Computed values

Compound	Space group	Method	Result
InGeTaS₅	P1̄, triclinic	r²SCAN	magnitude of e²qQ/h at the Ge site 19.4 MHz; Ge NQR frequency ν_NQR (highest line) 3.21 MHz; Vzz at the Ta nucleus 6.84 ×10²¹ V/m²; ηQ(Ta) 0.41; magnitude of e²qQ/h at the Ta site 524 MHz; Ta NQR frequency ν_NQR (highest line) 110 MHz
CaZn₆Al	P4/mmm, tetragonal	r²SCAN	magnitude of e²qQ/h at the Al site 3.93 MHz; Al NQR frequency ν_NQR (highest line) 1.18 MHz
CaLa₂Se₃	Immm, orthorhombic	r²SCAN+rVV10	magnitude of e²qQ/h at the La site 5.81 MHz; La NQR frequency ν_NQR (highest line) 1.20 MHz
LaPtGa₂Si	I4mm, tetragonal	r²SCAN	magnitude of e²qQ/h at the Ga site 42.0 MHz; Ga NQR frequency ν_NQR (highest line) 21.0 MHz; Vzz at the Si nucleus -2.14 ×10²¹ V/m²; ηQ(Si) 0.00
La2Ir3ZnSn4	P-4m2	r²SCAN	magnitude of e²qQ/h at the Zn site 2.78 MHz; Zn NQR frequency ν_NQR (highest line) 0.833 MHz
Mg₁₄MnTiO₁₆	Pmmm, orthorhombic	r²SCAN+U	magnitude of e²qQ/h at the Ti site 31.5 MHz; Ti NQR frequency ν_NQR (highest line) 6.75 MHz
HfCoSi	Cmcm, orthorhombic	r²SCAN	magnitude of e²qQ/h at the Co site 32.4 MHz; Co NQR frequency ν_NQR (highest line) 6.89 MHz; Vzz at the Si nucleus 1.67 ×10²¹ V/m²; ηQ(Si) 0.57
MgHf₂C	R3̄m, rhombohedral	r²SCAN	magnitude of e²qQ/h at the Hf site 1323 MHz; Hf NQR frequency ν_NQR (highest line) 283 MHz; Vzz at the C nucleus 0.19 ×10²¹ V/m²; ηQ(C) 0.00
CaNbAl11	C2/m	r²SCAN	magnitude of e²qQ/h at the Nb site 27.1 MHz; Nb NQR frequency ν_NQR (highest line) 4.48 MHz
CuMn₃O₈	R3̄m, rhombohedral	r²SCAN+U+rVV10	magnitude of e²qQ/h at the Mn site 16.6 MHz; Mn NQR frequency ν_NQR (highest line) 4.98 MHz
KBiCdBr₆	P3̄1c, trigonal	r²SCAN+rVV10	magnitude of e²qQ/h at the Br site 146 MHz; Br NQR frequency ν_NQR (highest line) 78.2 MHz
MnTa₂S₅	Cmcm, orthorhombic	r²SCAN+rVV10	magnitude of e²qQ/h at the Ta site 635 MHz; Ta NQR frequency ν_NQR (highest line) 133 MHz